First-principles data

[hybrid DFT (HSE06)] TiVO4 in I41md, N substituting for O (next to 1 Ti and 2 V), 1 in 24 (remark: doubtful: it includes the strain energy of another functional's geometry): substitution energy = 3.59 eV
[DFT (PBEsol)] ZrMnFeP2 in I-4m2, neutral P-on-Mn antisite, 25-atom cell: mean outward shift of the defect site's first shell of neighbours = 0.200 Å, largest shift of a host atom = 0.201 Å
[DFT (PBEsol)] CrB-type scandium monosilicide, substitutional Pb on the Sc site, sublattice concentration 1/14: density of states within about 0.4 eV of the Fermi level = 0.530 states/eV per atom
[DFT (r2SCAN)] Ti2Pt9Ge in P4/mmm: lattice constant a = 3.920 Å, lattice constant c = 11.81 Å
[hybrid DFT (HSE06)] Pb4S3Se in R-3m, neutral vacancy on the Pb sublattice (next to 6 S), 32-atom supercell, referenced to the pure elements (remark: doubtful: it includes the strain energy of another functional's geometry): defect formation energy = 2.72 eV
[vdW-DF2] (100) Cr2MnZnF8 surface in C2/m, 10.2 Å slab (remark: not the ground state): work function = 4.01 eV
[DFT (PBEsol)] MnFePtNi in Imm2: density of states within about 0.4 eV of the Fermi level = 1.297 states/eV per atom, largest spin moment on one atom = 2.711 μB
[hybrid DFT (HSE06)] (100) Ti6C2N surface in P42/mnm, 9.9 Å slab: work function = 2.89 eV
[r2SCAN+D3(BJ)] (110) CsKAgSb surface in Ama2, 7.7 Å slab: work function = 2.48 eV
[DFT (PBEsol)] KPrO2 in R-3m: density of states within about 0.2 eV of the Fermi level = 1.452 states/eV per atom, mean Fermi velocity = 0.619 10⁵ m/s, spin polarisation near the Fermi level = 100 %, largest spin moment on one atom = 1.852 μB
[PBE0] Zr4Pt4SnGeSi2 in Pm: elastic Debye temperature = 339.8 K
[hybrid DFT (HSE06)] chalcopyrite CuBSe2, substitutional Fe on the Cu site, sublattice concentration 1/8: calculated widest gap near the Fermi level = 2.019 eV, calculated gap between filled and empty levels = 2.019 eV, net spin moment of the cell = 3 μB, largest spin moment on one atom = 2.767 μB